Simulation summary

crystal, space group, system, functional, remark, result, measured
Ta2WGe6, C222, "(001) surface, 20.1 Å film", r²SCAN+SOC, doubtful: it includes the strain energy of another functional's geometry, specific surface energy 1.56 J/m², -
GaHf2In4, "P4/mbm, tetragonal", -, DFT-r2SCAN, -, enthalpy of formation -0.29 eV atom⁻¹, -
Hg5S3Se2(100) surface, "C2, monoclinic", 9.5 Å film, DFT-PBEsol, -, calculated minimum vertical band gap 1.122 eV, -
Ru2Si, C2/m, -, DFT-PBEsol, -, V/N 12.8 A^3/atom, -
Ga2SSe, -, "neutral S-on-Ga antisite defect (next to 1 Ga, 2 S and 1 Se) in a sheet, 32-atom cell", DFT-HSE06, doubtful, electron affinity (EA) 4.95 eV, -
Co3Hf2Mn, "P6_3/mmc, hexagonal", "Sc-for-Hf substitution, 1 in 12", DFT-r2SCAN, not the ground state; doubtful, net spin magnetic moment per cell 30.71 Bohr magnetons, -
Ag4LaSi2, "P2/m, monoclinic", -, DFT-r2SCAN, -, cell length a 4.306 Å; b-axis lattice constant 4.308 Å; unit cell dimension c 7.518 Å; ρ_calc 7.785 g/cc; mean nearest-neighbor separation 2.617 Å; mean bond length at the Ag site for 2-fold coordination 2.585 Å, -
H6Li2O6Pt, "P-3, trigonal", "Na-for-Li substitution, 1 in 6", HSE06+D3(BJ), -, calculated largest energy gap near the Fermi level 4.431 eV; calculated E_gap (HOMO-LUMO) 4.431 eV, -
Hf2O5Zn, "Cmcm, orthorhombic", -, DFT-r2SCAN, -, V/N 13.2 A^3/atom, -
GaHf3SiZr, "C2, monoclinic", -, HISS, -, V/N 19.4 A^3/atom, -
Ag2CO3, "P2_1/m, monoclinic", "Lu-for-Ag substitution, 12.5% Lu", DFT-HSE06, -, calculated largest energy gap near the Fermi level 1.404 eV; calculated E_gap (HOMO-LUMO) 1.404 eV, "undoped Ag2CO3 (monoclinic, P21/m): band gap = 2.5 eV"
Al2As5Ga4P, "Pm, monoclinic", "neutral Ga vacancy (site 2 of 4), 24-atom cell", DD-PBE0, -, calculated largest energy gap near the Fermi level 0.742 eV; calculated E_gap (HOMO-LUMO) 0.000 eV, -
CuHfMoTi(110) surface, "P4mm, tetragonal", 9.1 Å film, r²SCAN+SOC, -, DOS near EF (about ±0.2 eV) 0.885 states/eV per atom, -
CrCuNi14, "P4/mmm, tetragonal", "neutral Ni vacancy (site 1 of 5), 32-atom cell, from the pure elements", r²SCAN+rVV10, -, formation enthalpy 1.78 eV, -
InAlSbAs, P3m1, "(11-20) surface, 8.6 Å film", DFT-HSE06, -, specific surface energy 0.49 J/m², -
Al2MnO8W, "Cmmm, orthorhombic", -, r²SCAN+rVV10, -, electron band mass 0.63 m_e, -
RhBiS, P213, -, DFT-HSE06, -, V/N 19.2 A^3/atom, -
CaP4, "P2_1/c, monoclinic", "neutral P vacancy (4-fold site), 30-atom cell", DFT-PBEsol, "doubtful: the moment doesn't fit the electron count, so bands are partly filled on this k-mesh", net spin magnetic moment per cell 0.555 Bohr magnetons; maximum site-projected spin moment 0.107 Bohr magnetons, -
CsVCl6, F-43m, "(110) surface, 17.7 Å film", DFT-HSE06, -, specific surface energy 0.03 J/m², -
Cu2Ga9Sc3, "Immm, orthorhombic", "Y-for-Sc substitution (next to 12 Ga), 16.7% Y", optB88-vdW, -, DOS near EF (about ±0.4 eV) 0.356 states/eV per atom, -
Al3La2Pd4Zn, "C222, orthorhombic", "neutral Zn-on-Al antisite defect (4-fold site), 30-atom cell, from the pure elements", DFT-PBEsol, -, formation enthalpy 0.53 eV, -
NbSe2, Cm, -, HSE06+D3(BJ), -, DOS near EF (about ±0.4 eV) 0.598 states/eV per atom, -
NbMoO4, I-4m2, -, DFT-PBEsol, -, bulk modulus 207 GPa, -
Mo3WZr2, "R-3m, rhombohedral", "neutral W-on-Mo antisite defect, 24-atom cell, from the pure elements", vdW-DF3-opt1, doubtful: it includes the strain energy of another functional's geometry, formation enthalpy -0.02 eV, -
Cs2CdGeSO3, P1, -, MACE-MPA-0 (machine-learned potential), -, bulk modulus 34 GPa, -
B4PuRu, "Cmmm, orthorhombic", "Hf-for-Pu substitution, 1 in 4", DFT (LDA), not the ground state; doubtful: it includes the strain energy of another functional's geometry, ΔE_sub -0.30 eV, -
Hf2Sc2Zr, "R-3m, rhombohedral", -, MACE-MPA-0 (machine-learned potential), -, enthalpy of formation 0.06 eV atom⁻¹, -
inverse trirutile Cr2O6W(100) surface, -, 4.6 Å film, DFT-HSE06, not the ground state, maximum site-projected spin moment 2.471 Bohr magnetons, -
CaHf4Zn5(110) surface, "P4/mmm, tetragonal", 4.7 Å film, DFT-HSE06, -, workfunction 3.81 eV, -
CLaSc(010) surface, "Pmmn, orthorhombic", 13.7 Å film, r²SCAN+SOC, -, workfunction 2.65 eV, -
Al2In5Sb7, "Cm, monoclinic", "Ga-for-Al substitution (site 1 of 2), 1 in 6", DFT-PBEsol, -, ΔE_sub 0.04 eV, -
TiVPtSe6, Cm, -, rVV10, -, DOS near EF (about ±0.2 eV) 0.347 states/eV per atom; spin polarisation of the electronic states near the Fermi level 78.20 %; maximum site-projected spin moment 1.106 Bohr magnetons, -